Computed values

formula & space group & case & method & remark & result \\
\hline
KNi₂In₉ & No. 191 & under biaxial strain of +2% in the (112̄0) plane, other dimensions fixed & DFT-PBEsol & - & D(E) averaged from about 0.4 eV below to about 0.4 eV above EF 0.356 states/eV per atom; energy difference ΔE with respect to the unstrained lattice 6.386 meV atom⁻¹; average in-plane normal stress (+ tensile, − compressive) 2.099 GPa \\
GePtS₂Se₂ & No. 156 & (0001) plane strained biaxially by -1.5% & optB88-vdW & doubtful: the average over energy may be far from the value at the Fermi level itself, and can even change the other way & D(E) averaged from about 0.4 eV below to about 0.4 eV above EF 0.173 states/eV per atom \\
MoIrSiGe & No. 25 & at 3 GPa & LAK & - & D(E) averaged from about 0.4 eV below to about 0.4 eV above EF 0.482 states/eV per atom \\
Li₃Ti₈O₁₆ & No. 115 & +3% strain applied along the [001] axis & DFT (r2SCAN) & - & D(E) averaged from about 0.4 eV below to about 0.4 eV above EF 0.286 states/eV per atom \\
hexagonal Ta₅Si₃ & No. 193 & (0001) plane strained biaxially by +1% & PW91 & - & D(E) averaged from about 0.4 eV below to about 0.4 eV above EF 0.655 states/eV per atom \\
CdMnO2 & P3m1 & - & DFT-PBEsol & - & D(E) averaged from about 0.4 eV below to about 0.4 eV above EF 0.167 states/eV per atom; spin polarisation near the Fermi level 66.18 %; largest local magnetic moment (spin contribution) 4.350 Bohr magnetons \\
Sb & Pm-3m & started as Pm-3m & DFT-PBE & doubtful & D(E) averaged from about 0.4 eV below to about 0.4 eV above EF 0.491 states/eV per atom \\
FeSb₂ & No. 205 & - & DFT-PBEsol & - & D(E) averaged from about 0.4 eV below to about 0.4 eV above EF 1.224 states/eV per atom; spin polarisation near the Fermi level -53.36 %; largest local magnetic moment (spin contribution) 1.409 Bohr magnetons; structural energy difference relative to the Pnnm form 232.2 meV atom⁻¹ \\
CoP3 & Im-3 & +1.5% biaxial strain in the (111) plane, other dimensions held & DFT (LDA) & doubtful & D(E) averaged from about 0.4 eV below to about 0.4 eV above EF 0.060 states/eV per atom \\
Pb3Si4Ge7 & Cm & - & DFT-PBEsol & - & D(E) averaged from about 0.4 eV below to about 0.4 eV above EF 0.122 states/eV per atom \\
NaMnVF₆ & No. 102 & (001) plane strained biaxially by +1% & DFT-PBEsol & - & D(E) averaged from about 0.4 eV below to about 0.4 eV above EF 0.460 states/eV per atom; spin polarisation near the Fermi level 100 %; largest local magnetic moment (spin contribution) 4.421 Bohr magnetons; energy difference ΔE with respect to the unstrained lattice 0.607 meV atom⁻¹; average in-plane normal stress (+ tensile, − compressive) 1.055 GPa \\
CuAlSiSe₄ & No. 40 & - & DFT-PBE & doubtful & D(E) averaged from about 0.4 eV below to about 0.4 eV above EF 0.285 states/eV per atom \\
Mo₄S₅SeTe₂ & No. 156 & at 3 GPa & rev-vdW-DF2 & doubtful & D(E) averaged from about 0.4 eV below to about 0.4 eV above EF 0.116 states/eV per atom \\
TaW₃S₂Se₆ & No. 6 & - & DFT (LDA) & - & D(E) averaged from about 0.4 eV below to about 0.4 eV above EF 0.259 states/eV per atom \\
Ni₁₁Ge₂Te₄ & No. 99 & at 2 GPa & r2SCAN+SOC & - & D(E) averaged from about 0.4 eV below to about 0.4 eV above EF 0.679 states/eV per atom \\
W₃N₈ & No. 65 & (100) plane strained biaxially by -0.5% & DFT-PBE & - & D(E) averaged from about 0.4 eV below to about 0.4 eV above EF 0.772 states/eV per atom; energy difference ΔE with respect to the unstrained lattice 0.990 meV atom⁻¹; average in-plane normal stress (+ tensile, − compressive) -2.424 GPa \\
TaNbN2 & P3m1 & +1% uniaxial strain along [11-20] & DFT-PBEsol & - & D(E) averaged from about 0.4 eV below to about 0.4 eV above EF 0.195 states/eV per atom; energy difference ΔE with respect to the unstrained lattice 1.772 meV atom⁻¹; σ_uniaxial (tensile > 0) 5.375 GPa \\
Mo₄Cr₄CN₇ & No. 156 & (0001) plane strained biaxially by +2.4% & DFT (LDA) & doubtful & D(E) averaged from about 0.4 eV below to about 0.4 eV above EF 0.625 states/eV per atom \\
NbWHf₂O₈ & No. 8 & - & DFT (r2SCAN) & doubtful & D(E) averaged from about 0.4 eV below to about 0.4 eV above EF 0.193 states/eV per atom \\
Mo₃ReS₄Se₄ & No. 156 & - & r2SCAN+rVV10 & - & D(E) averaged from about 0.4 eV below to about 0.4 eV above EF 0.259 states/eV per atom \\
W₂MoReS₈ & No. 156 & (0001) plane strained biaxially by -0.8% & PBE+D3(BJ) & - & D(E) averaged from about 0.4 eV below to about 0.4 eV above EF 0.242 states/eV per atom; energy difference ΔE with respect to the unstrained lattice 1.459 meV atom⁻¹; average in-plane normal stress (+ tensile, − compressive) -1.712 GPa \\
Ti₃Al₃C₅ & No. 194 & - & vdW-DF-C09 & - & D(E) averaged from about 0.4 eV below to about 0.4 eV above EF 0.135 states/eV per atom \\
CoZnO₂ & No. 115 & - & AM05 & doubtful & D(E) averaged from about 0.4 eV below to about 0.4 eV above EF 0.446 states/eV per atom \\
VHfSSe₃ & No. 156 & nonmagnetic calculation & DFT (r2SCAN) & - & D(E) averaged from about 0.4 eV below to about 0.4 eV above EF 0.450 states/eV per atom \\
BaSr₂Nb₃O₉ & No. 164 & - & WC & - & D(E) averaged from about 0.4 eV below to about 0.4 eV above EF 0.245 states/eV per atom \\
TiW₂MoS₈ & No. 156 & - & revTPSS & - & D(E) averaged from about 0.4 eV below to about 0.4 eV above EF 0.131 states/eV per atom \\
FeSe₂ & No. 205 & - & PBE+D3(BJ) & doubtful & D(E) averaged from about 0.4 eV below to about 0.4 eV above EF 0.167 states/eV per atom \\
TiTaWVC2 & Pm & +1.5% uniaxial strain along [100] & DFT-PBE & - & D(E) averaged from about 0.4 eV below to about 0.4 eV above EF 0.491 states/eV per atom; energy difference ΔE with respect to the unstrained lattice 3.049 meV atom⁻¹; σ_uniaxial (tensile > 0) 5.430 GPa \\
Pb₂Ge₅Si₅ & No. 156 & - & DFT-PBEsol & - & D(E) averaged from about 0.4 eV below to about 0.4 eV above EF 0.132 states/eV per atom \\
W5MoN6 & P3m1 & +1.12% shear strain between [0001] and [1-100] & DFT-PBE & - & D(E) averaged from about 0.4 eV below to about 0.4 eV above EF 0.659 states/eV per atom \\
Ta2Nb2CuAgAl10 & I4/mmm & +3% biaxial strain in the (001) plane & PW91 & doubtful: the average over energy may be far from the value at the Fermi level itself, and can even change the other way & D(E) averaged from about 0.4 eV below to about 0.4 eV above EF 0.625 states/eV per atom \\
Zr4Al3C6 & P63/mmc & +1% uniaxial strain along [11-20] & DFT-PBEsol & - & D(E) averaged from about 0.4 eV below to about 0.4 eV above EF 0.097 states/eV per atom; energy difference ΔE with respect to the unstrained lattice 1.388 meV atom⁻¹; σ_uniaxial (tensile > 0) 3.744 GPa \\